Computed values

Compound	Space group	System	Method	Remark	Work function φ [eV]
Al7Ti3	#12	(110) slab, 11.2 Å thick	DFT (LDA)	-	4.08
Sn2O3	-	P atom occupying a Sn lattice site (P_Sn) (6-fold site) in a sheet, sublattice concentration 1/12	WC	doubtful	3.49
Ca4Pd2N	I4/mmm	(100) surface, 11.7 Å film	vdW-DF2	-	3.18
Ba5RhAu2	Pbam	(010) surface, 13.4 Å film	DFT-r2SCAN	doubtful: the cells may differ in a second way, such as a distortion that only some of them made, so their differences needn't come from the stated change	2.34
SnTa5	#65	(010) slab, 20.5 Å thick	DFT-PBEsol	-	5.06
Cu4Pt	#139	(110) slab, 5.8 Å thick	DFT-PBEsol	-	5.11
CuFe3Sc2	#194	(10-10) slab, 8.3 Å thick	r²SCAN+rVV10	-	3.46
MnTaTi2	#123	(110) slab, 12.6 Å thick	DFT-PBEsol	-	4.50